We ran MACE-MPA-0 (machine-learned potential) on orthorhombic Sr2Zn3O5(010) in Immm (8.4 Å thick film) and found that its surface energy is 0.67 J m⁻². We ran BLYP on lithium on the copper site (LiCu) in a sheet of copper germanate (CuGeO3) (1/6 substitution) and found that its ionisation energy is 6.24 eV. We ran HSE06 on silver on the copper site (AgCu) in cubic ScCu4In in F-43m (1/16 substitution) and found that its ΔE_sub is 0.41 eV. We ran r²SCAN on a neutral calcium-site vacancy (VCa) (site 1 of 4) in monoclinic Ca4AuAgN2 in Pm (32 atoms per supercell) and found that its average nearest-neighbor outward relaxation at the defect site is 0.226 Å and its displacement d_max of the most displaced host atom is 0.396 Å. When monoclinic Cu3O2F2 in P21/c is calculated with r2SCAN+D3(BJ)-ATM, the total magnetic moment per atom is 0.43 μ_B/atom. We ran HSE06 on orthorhombic LaTaN2O(010) in Pmc21 (11.3 Å thick film) and found that its mean distance to the closest neighbouring atom is 2.042 Å, its film thickness t from the outermost nuclear positions is 10.23 Å and its smallest interatomic separation is 1.819 Å. When monoclinic Sc6Pt4AlGa in C2/m is calculated with MACE-MPA-0 (machine-learned potential), the modulus of rigidity (Hill average) is 39.46 GPa, the Hill-averaged Young's modulus is 105.7 GPa, the highest Gamma-point phonon wavenumber of the calculated cell is 341.1 cm⁻¹, the energy of mixing ΔE_mix (reference states: Sc3Pt2Al and Sc3Pt2Ga, both in space group Immm) is 1.841 meV atom⁻¹, the Poisson's ratio νH in the Hill approximation is 0.339 and the polycrystalline P-wave velocity is 4.418 km s⁻¹. We ran PBEsol on orthorhombic Sc5Si2Te2 in Cmce and found that its average DOS within approximately ±0.4 eV of the Fermi level is 0.824 states/eV per atom, its modulus of rigidity (Hill average) is 51.02 GPa, its Hill-averaged Young's modulus is 127.0 GPa, its Poisson's ratio νH in the Hill approximation is 0.245, its polycrystalline P-wave velocity is 5.605 km s⁻¹ and its polycrystalline transverse sound velocity is 3.258 km s⁻¹. We ran vdW-DF-C09 on tetragonal Zr4Mn(101) in I4/m (8.9 Å thick film) and found that its average DOS within approximately ±0.2 eV of the Fermi level is 1.111 states/eV per atom. We ran PBEsol on orthorhombic Ba3CaMg in Cmcm and found that its average DOS within approximately ±0.2 eV of the Fermi level is 1.564 states/eV per atom. We ran HSE06 on orthorhombic Pt5Cu2Ga(100) in Pbam (8.1 Å thick film) and found that its computed electronic band gap is 0.00 eV. We ran r²SCAN on hydrogen on the oxygen site (H_O) in corundum-type vanadium(III) oxide in R-3c (1/24 substitution) and found that its cell parameter a is 4.979 Å, its c is 13.96 Å, its average distance from the dopant site to its 4 nearest neighbors is 2.039 Å and its relative variation of the volume per atom is 0.182 %. We ran HSE06+D3 on triclinic LiInI4O12 in P-1 and found that its atomic volume is 15.0 Å3/atom. We ran PBEsol on a neutral oxygen-site vacancy (VO) (next to 1 B and 1 P) in trigonal strontium borophosphate (SrBPO5) in P3121 (24 atoms per supercell, pure elements as reference) and found that its formation enthalpy is 4.91 eV. When tetragonal GaGe2Sb in I-42d is calculated with r2SCAN+D3(BJ), the average DOS within approximately ±0.4 eV of the Fermi level is 0.045 states/eV per atom. When a two-dimensional structure of monoclinic V2CrS6 in C2/m (number of layers: 1) is calculated with rVV10, the total magnetic moment per atom is 0.22 μ_B/atom.